First-principles data

With r²SCAN + T-matrix and Boltzmann transport, we obtain for S replacing C (SC) in 4H-SiC in No. 186 (4H phase, neutral defects on hexagonal C sites, average over crystal directions) (remark: this method missed its lab check) a lattice thermal conductivity at 300 K for a defect concentration of 1 × 10¹⁷ cm⁻³ of 428 W m-1 K-1, a κ$_L$ at 300 K with 1 × 10¹⁸ defects/cm³ of 422 W m-1 K-1, a k$_L$ (300 K, defect conc. 1e19 cm⁻³) of 377 W m-1 K-1, a lattice contribution to the thermal conductivity at 300 K with 1 × 10²⁰ defects per cm³ of 246 W m-1 K-1 and a phonon thermal conductivity at 300 K and a defect density of 1 × 10²¹ cm⁻³ of 115 W m-1 K-1.